{"formula": "CH₃OH adsorbed on the Ir (100) facet", "xc": "rev-vdW-DF2", "shortest bond from adsorbate O to surface Ir [Å]": 2.22, "longest C-H bond length within the adsorbate [Å]": 1.10, "C-O bond length within the adsorbate [Å]": 1.45, "O-H bond length within the adsorbate [Å]": 0.98}